Computed values

compound & case & theory & remark & mean phonon-defect scattering rate at 2 THz (mass perturbation only) [ns⁻¹] & mean phonon-defect scattering rate at 3 THz (mass perturbation only) [ns⁻¹] & mean phonon-defect scattering rate at 4 THz (mass perturbation only) [ns⁻¹] & mean phonon-defect scattering rate at 6 THz (mass perturbation only) [ns⁻¹] & mean phonon-defect scattering rate at 8 THz (mass perturbation only) [ns⁻¹] & mean phonon-defect scattering rate at 12 THz (mass perturbation only) [ns⁻¹] \\
\hline
beta-SiC & Mg-for-Si substitution, 1×10²⁰ cm⁻³ of defects in the -2 charge state, neglecting phonon-carrier scattering & r2SCAN + T-matrix and Boltzmann transport & this method missed its lab check on dopants that give free carriers & 0.0012 & 0.0064 & 0.022 & 0.14 & 0.76 & 4.9 \\